DFT results

- hexagonal GST-147, interstitial aluminum ($\mathrm{Al_{i}}$): r²SCAN+rVV10, against HSE06's band edges depth of the deepest CTL from the closest band edge 0.02 eV
- MoTeSe (Pnma): rev-vdW-DF2 atomic volume 23 Å³ per atom
- (001) UMgPd$_{6}$ surface (P4/mmm): r2SCAN γ$_{surf}$ 1.4 J/m²
- C15 TmIr$_{2}$: r2SCAN crystallographic density D$_{x}$ 17.58 g/cc, electronic density of states at the Fermi level N(E$_{F}$) 0.54 per eV per atom
- cesium tellurate (Cs$_{2}$TeO$_{4}$) (Pnma): HSE06+D3 formation energy -1.5 eV/atom
- (100) Ba$_{2}$ReN$_{3}$ surface (Cmce): r2SCAN γ$_{surf}$ 0.4 J/m²
- Ta$_{4}$CoC$_{2}$ (P-3m1): r2SCAN magnetic moment per atom 0.0 Bohr magnetons per atom
- NbIrZn (Pnma): r2SCAN K$_{0}$ 150 GPa
- HfGeO4 (I41/a): evGW0 from r²SCAN E$_{g}$^dir (evGW₀) 7.24 eV
- 3R-NbS2 (R3m): rev-vdW-DF2 magnetic moment per atom 0.0 Bohr magnetons per atom
- Ti4VGe3 (P-31m): r2SCAN formation energy -0.7 eV/atom
- Lu$_{8}$Y$_{7}$AlO$_{16}$(O$_{2}$)$_{8}$ (Cm): r2SCAN calculated VBM–CBM gap 3.9 eV
- Ba$_{5}$V$_{5}$O$_{14}$ (P-3m1): r2SCAN atomic volume 14 Å³ per atom
- orthorhombic calcium hafnate: r2SCAN calculated direct gap E$_{g}$^dir 5.04 eV
- LiN2 (P63/mmc), (21-30) surface: r²SCAN+rVV10 work function Φ 2.7 eV
- Bi$_{15}$PdSc$_{16}$S$_{48}$ (P1): r2SCAN (remark: the magnetic order is undecided) largest site-resolved magnetic moment 0.42 μB, saturation magnetic polarisation J$_{s}$ 0.01 T, energy of the lowest non-ferromagnetic order relative to the ferromagnetic state 0.0 meV per magnetic atom
- half-Heusler MgPtSb: r²SCAN+rVV10 shear modulus 40 GPa, modulus of elasticity in tension 108 GPa
- monoclinic aluminum niobate, neutral oxygen vacancy defect ($\mathrm{Vac_{O}}$), O-rich: r²SCAN+rVV10 formation enthalpy 6.1 eV
- Na$_{8}$Si$_{7}$O$_{18}$ (R-3m): r2SCAN K$_{0}$ 131 GPa
- chalcopyrite silver gallium sulfide (I-42d): DD-RSH-CAM with spin-orbit coupling calculated VBM–CBM gap 2.8 eV; vs measured: band gap = 2.73 eV (direct)
- Sc$_{5}$Se$_{2}$ (C2/c): r²SCAN+rVV10 shear modulus 21 GPa, modulus of elasticity in tension 57 GPa
- CaZn$_{7}$O$_{8}$ (P3m1): r2SCAN atomic volume 12 Å³ per atom
- Cs$_{2}$Pd$_{2}$Au (R-3m): r²SCAN+rVV10 crystallographic density D$_{x}$ 5.62 g/cc, energy relative to competing phases 1 meV atom⁻¹, crystal binding energy relative to isolated atoms 2.99 eV/atom, electronic density of states at the Fermi level N(E$_{F}$) 0.52 per eV per atom
- (001) α-lead orthovanadate surface: r2SCAN ionization potential (IP) 5.9 eV